Simulation summary

According to r²SCAN+rVV10//rev-vdW-DF2, SiBr3CH3* → SiBr2CH3* + Br* on C49 TiSi2(021) (Si-terminated, a < c < b setting) (remark: not checked against measurements) has a reaction energy (each species adsorbed separately) of -1.37 eV.

At the DD-PBE0 level, oxygen vacancy, amorphous InGaZnO4, 270 K/ps cooling (168-atom sample no. 1, Fermi level at the conduction band minimum, against ½O2) (remark: a learned potential made the glass; not checked against measurements; the highest saddle's energy is only estimated; corrected for the glass's own relaxation) shows a lowest formation energy plus long-range migration barrier (charge +2) of 4.80 eV.